Al$_3$PAs$_2$ (Imm2, no. 44) by SevenNet-0 (machine-learned potential) (remark: without LO-TO splitting) -> top zone-centre optical mode 386 1/cm
MnFe2PtNi8 (P4mm) by LDA -> density of states within about 0.4 eV of the Fermi energy 1.022 states/eV per atom, near-E$_F$ spin polarization -30.35 %, largest on-site spin moment 3.119 μ_B
Sn2C (P3m1) by LDA (remark: doubtful: it includes the strain energy of another functional's geometry) -> E$_f$ 0.63 eV atom⁻¹
Lu$_2$Ru$_3$Si$_5$ (Ibam, no. 72) by PET-OMat-S (machine-learned potential) -> E$_f$ -0.81 eV atom⁻¹
HfOs2 (P63/mmc), -0.75% uniaxial strain along [11-20] by r²SCAN -> lattice parameter a 5.176 Å, c lattice constant 8.559 Å, volumetric mass density 18.79 g/cm^3, mean nearest-neighbour distance 2.684 Å, minimum first-shell coordination distance d$_{min}$ of Hf 3.007 Å, longest Hf bond length in the first coordination shell 3.207 Å; vs observed: unstrained HfOs2 (C14, P63/mmc): a = 5.184, c = 8.468 Å
delta-WN (P-6m2) by PBEsol -> Debye characteristic temperature from elastic data 515.4 K
ZnSiO$_3$ (R32, no. 155), +1.5% uniaxial strain parallel to [11$\bar{2}$0] by rigid-ion Morse (force field) -> elastic strain energy 1.331 meV/atom, axial stress under uniaxial loading (tensile positive) 3.071 GPa
In$_2$GaAl$_4$As$_7$ (Imm2, no. 44) by PBE -> volume per atom 25.1 Å^3/atom
ordered Sc$_{0.5}$In$_{0.5}$N (R$\bar{3}$m, no. 166) by PBE (remark: without LO-TO splitting) -> top zone-centre optical mode 565 1/cm
Sr2Y2CP2 (P-6m2), -1.5% uniaxial strain along [1-100] by PBEsol -> density of states within about 0.2 eV of the Fermi energy 0.211 states/eV per atom, elastic strain energy 0.967 meV/atom, axial stress under uniaxial loading (tensile positive) -0.710 GPa
ZnTlGaO$_4$ (R3m, no. 160), +2% uniaxial strain parallel to [11$\bar{2}$0] by PET-OMAD-S (machine-learned potential) -> volume per atom 12.3 Å^3/atom
RuNi2Si6 (I4/mmm) by SevenNet-l3i5 (machine-learned potential) -> Hill shear modulus 26.28 GPa, VRH Young's modulus 75.02 GPa, C11 202.3 GPa, C12 137.5 GPa, C13 170.4 GPa, C33 205.5 GPa